Simulation summary

Mg1 O8 Ru2 Sr1 [P-3m1], 99Ru Mössbauer parameters
functional: r²SCAN
Ru IS vs. Ru metal: 0.46 mm/s
Ru quadrupole coupling constant: 0.32 mm/s
electric field gradient (EFG) V_zz at ruthenium nuclei: 4.18 ×10²¹ V/m²
quadrupole asymmetry parameter for ruthenium: 0.02